Simulation summary

We ran DFT-HSE06 on orthorhombic Au4SnSiSb2 (Imma, No. 74) and found that its mean atomic volume is 22 Å^3/atom.

We ran r2SCAN+D3(BJ) on monoclinic TaMoSe4 (Cm, No. 8) and found that its mean atomic volume is 21 Å^3/atom.

When AgTeSe4 (P2/c) is calculated with DFT-PBEsol, the mean atomic volume is 26 Å^3/atom.

When trigonal IrCu2 (P-3m1, No. 164) is calculated with DFT-PBEsol, the mean atomic volume is 12 Å^3/atom.